Q: What does r²SCAN give for SiPb (P63/mmc, #194) (remark: doubtful: it includes the strain energy of another functional's geometry)?
A: The energy difference ΔE with respect to the I-4m2 phase is 15.55 meV atom⁻¹.